First-principles data

Mg(101̄0) on a La₂O₂Se(011̄1) substrate
functional: r2SCAN+rVV10
remark: this method failed a lab check: work of separation
ideal work of separation: 0.690 J/m^2

Ca₂SnO₄(111) on a CuInS₂(101) substrate
functional: r2SCAN+rVV10
ideal work of separation: 1.17 J/m^2
shortest nearest-neighbour distance across the interface: 2.16 angstrom
interface dipole (ID): -2.25 eV

MgTe₂O₅(010) on a Zr₃GeO₈(101) substrate
functional: r2SCAN+rVV10
ideal work of separation: 1.71 J/m^2
shortest nearest-neighbour distance across the interface: 1.95 angstrom
interface dipole (ID): 0.151 eV

I4/mmm Ca2ZnN2(001) on F-43m BN(110), fit 2
functional: r2SCAN+rVV10
ideal work of separation: 0.613 J/m^2
shortest nearest-neighbour distance across the interface: 2.77 angstrom
interface dipole (ID): -1.80 eV

HfGeTe₄(010) on a Sb₂S₃(100) substrate
functional: r2SCAN+rVV10
ideal work of separation: 0.368 J/m^2
shortest nearest-neighbour distance across the interface: 3.54 angstrom
interface dipole (ID): -0.163 eV

Ca₃SnO(110) on a hexagonal BN(0001) substrate
functional: r2SCAN+rVV10
ideal work of separation: 0.295 J/m^2
shortest nearest-neighbour distance across the interface: 2.86 angstrom
interface dipole (ID): 0.821 eV

rhombohedral GeTe(112̄0) on a tetragonal ZrO₂(100) substrate, coincidence cell 2
functional: r2SCAN+rVV10
ideal work of separation: 0.692 J/m^2
shortest nearest-neighbour distance across the interface: 1.89 angstrom
interface dipole (ID): 1.48 eV

LaNi₂(110) on a Cu(110) substrate, coincidence cell 3
functional: r2SCAN+rVV10
ideal work of separation: 3.56 J/m^2
shortest nearest-neighbour distance across the interface: 2.47 angstrom
junction contact potential: -1.83 eV